## MnCo$_2$Pt$_9$ in P4/mmm
PET-OMat-S (machine-learned potential) results
G$_{VRH}$: 76.72 GPa
Young's modulus E in the Hill approximation: 204.8 GPa
c$_{11}$: 276.1 GPa
c$_{12}$: 173.7 GPa
c$_{13}$: 170.5 GPa
c$_{33}$: 275.6 GPa

## tetragonal BiOBr in P4/nmm, -3% biaxial strain in the (001) plane
rev-vdW-DF2 results
hole effective mass m$_h$* harmonically averaged over directions: 1.068 m₀
median of the optical transition energies: 5.374 eV
energy relative to the unstrained structure: 17.61 meV per atom
average of the two in-plane principal stresses (tension taken as positive): -4.480 GPa